Calculated properties

monoclinic HfO2 (space group P21/c), Al on Hf's site next to N on O's site, charge +3, spin 1/2, on the O site with 3 Hf at a mean 2.08 Å, about C1 symmetry, nucleus: Hf with 7 O at 2.05 to 2.29 Å, 3.21 Å from the atom with the most spin by HSE06 hybrid DFT (remark: the isotropic part lacks core polarization) -> A_iso(¹⁷⁷Hf) 27.4 MHz, b(¹⁷⁷Hf) in A∥ = a + 2b 2.94 MHz
HfZrO₄ (hafnium zirconate) (space group No. 7), Al(Hf), polar orthorhombic phase, Hf and Zr in alternate (001) planes, charge 0, spin 1/2, about C1 symmetry, nucleus: Hf with 7 O at 2.04 to 2.27 Å, 3.73 Å from the atom with the most spin by r2SCAN on HSE06 geometries (remark: a lower, rearranged state exists; the isotropic part lacks core polarization) -> A_iso(¹⁷⁷Hf) -5.54 MHz, b(¹⁷⁷Hf) in A∥ = a + 2b 0.12 MHz